DFT results

Task: estimate the PET-OMAD-S (machine-learned potential) result for ordered Ge1.5Sn1.5N4 [#174].
Answer: modulus of rigidity (Hill average) 50.82 GPa, isotropic Young's modulus in the Voigt–Reuss–Hill (VRH) scheme 126.1 GPa, second-order elastic constant C11 130.7 GPa, second-order elastic constant C12 56.24 GPa, second-order elastic constant C13 26.95 GPa and second-order elastic constant C33 265.9 GPa

Q: What does LDA give for CrRuCl6 [#146]?
A: The net spin moment is 0.25 μ_B/atom.

Task: estimate the r2SCAN result for AgFeGeO4 [#180].
Answer: largest atomic spin magnetic moment 4.050 μB

Q: What does LDA give for ordered LiTa0.5Nb0.5O3 [#146] (at 6 gigapascals)?
A: The cell volume per atom is 9.8 A^3/atom.